DFT results

[RPBE//rev-vdW-DF2] the reaction Ru(CH2CHCHCH2)(PhEt)* → Ru(PhEt)* + CH2CHCHCH2* on Ru(0001) precovered with 7.5 CO per nm², 1.59 nm² cell, PhEt: ethylbenzene (remark: a lower path may have been missed; only an estimate, as no saddle converged): energy of the transition state relative to the gas-phase reactant = 3.43 eV
[DD-PBE0 on HSE06 geometries] o-HfO2 (Pca21, #29), Al(Hf)-Ti(Hf), charge 0, spin 1/2, about C1 symmetry, nucleus: O with 1 Ti at 1.84 Å and 2 Hf at 2.23 to 2.37 Å, 2.76 Å from the atom with the most spin (remark: a lower, rearranged state exists; the electron may be partly the host's own): isotropic ¹⁷O hyperfine coupling a = -6.74 MHz, axial ¹⁷O hyperfine coupling b (A∥ = a + 2b) = -5.96 MHz, quadrupole coupling eQVzz/h of ¹⁷O = 2.00 MHz, net spin on the atom (in its Voronoi cell) = 0.034 electrons